Simulation summary

We ran r2SCAN with HSE06 band edges on interstitial Ga in luzonite-type InGa3P4 (remark: further charges may be stable) and found that its (3+/2+) level relative to the valence band maximum is 0.41 eV, its (3+/2+) level's depth below the conduction band minimum is 1.64 eV, its (2+/1+) level relative to the valence band maximum is 0.44 eV, its (2+/1+) level's depth below the conduction band minimum is 1.60 eV, its (1+/0) level relative to the valence band maximum is 2.03 eV and its donor ionization energy (1+/0) is 0.02 eV.